First-principles data

o-Hf0.5Zr0.5O2(100)/a-SiO2 heterostructure, Zr atom (bonded to 6 O at 2.07 to 2.28 Å; 2.2 Å from the defect's centre; 4.0 Å into the orthorhombic Hf0.5Zr0.5O2 from the interface) at an O vacancy (charge +1; spin moment 1 μB; 4.5 Å into the orthorhombic Hf0.5Zr0.5O2 from the interface) in a stack | r2SCAN ΔSCF on HSE06 geometries (remark: atoms' shifts narrowly missed their lab check; one small model of the interface; the alloy is an ordered stand-in; the mean of any spin-split line; includes a move of the unpaired electrons, which photoemission may not show) | core-level Zr 3d binding-energy shift (relative to the same atom without the defect): -0.61 eV
monoclinic zirconia, O-site Te, charge +2, on the O site with 3 Zr at 2.05 to 2.16 Å, atom: Zr with 6 O at 2.03 to 2.29 Å and 1 Te at 2.63 Å, 2.5 Å from the defect | HSE06 ΔSCF on r2SCAN geometries (remark: such values missed their lab check, which had only other elements; less sure, as charge may have moved towards the hole) | core-level Zr 3d binding-energy shift (relative to the perfect crystal): -0.26 eV